Computed values

amorphous Si83Mg10Al7 oxide; r2SCAN (remark: a learned potential made the glass); DC dielectric constant 4.21
amorphous Si70B16Al14 oxynitride with 61% N; r2SCAN (remark: a learned potential made the glass); DC dielectric constant 6.76
amorphous Hf54Al29Y17 oxynitride with 37% N; r2SCAN (remark: a learned potential made the glass); DC dielectric constant 18.2
a-B₁₅.₄Si₁₃.₆P₅.₉O₆₅.₁; r2SCAN (remark: a learned potential made the glass); DC dielectric constant 3.81
a-HfO₂-Y₂O₃-Al₂O₃ (22.4 mol% Y₂O₃ and 9.2 mol% Al₂O₃, balance HfO₂); r2SCAN (remark: a learned potential made the glass); DC dielectric constant 19.0
amorphous Ti48Al40Hf12 oxide; r2SCAN (remark: a learned potential made the glass); DC dielectric constant 19.8
amorphous Ge44Si14Te24Se18; r2SCAN with HSE06's shift (remark: a learned potential made the glass; this method failed a lab check: Tauc gap, between like materials); calculated Tauc band gap 0.653 eV
amorphous Si50Ti22Ge18K10 oxide; r2SCAN+rVV10 (remark: a learned potential made the glass); mass density 2.743 g/cm³; Young's modulus (Y) 55.1 GPa; average cation coordination number 4.59; average bond distance 1.933 Å; formation energy -2.77 eV atom⁻¹
a-Hf₁₃.₅La₁₂.₈Zr₉.₂O₆₄.₅; r2SCAN with HSE06's shift (remark: a learned potential made the glass); calculated Tauc band gap 5.43 eV; index of refraction (n) for 633 nm light 2.075
a-Hf₂₃Zr₇.₈Al₃O₆₆.₂; r2SCAN with HSE06's shift (remark: a learned potential made the glass); calculated Tauc band gap 5.36 eV; index of refraction (n) for 633 nm light 2.087
a-Hf₂₅.₂Al₇.₈Mg₂.₅O₆₄.₅; r2SCAN (remark: a learned potential made the glass); DC dielectric constant 16.2
a-Al₃₅.₇Hf₄.₃Si₃O₃₄.₈N₂₂.₂; r2SCAN+rVV10 (remark: a learned potential made the glass); mass density 3.979 g/cm³; Young's modulus (Y) 178 GPa; average cation coordination number 4.41; average bond distance 1.872 Å; formation energy -2.45 eV atom⁻¹